Computed values

| Formula | Symmetry | Theory | Mean Bader basin volume V$_{Bader}$ of Rh [Å^3] | Mean Bader basin volume V$_{Bader}$ of Sn [Å^3] | Mean Bader basin volume V$_{Bader}$ of Ir [Å^3] | Mean Bader basin volume V$_{Bader}$ of O [Å^3] |
|---|---|---|---|---|---|---|
| RhSnIrO$_{6}$ | No. 102 | DFT (r2SCAN) | 11.4 | 9.9 | 11.8 | 11.1 |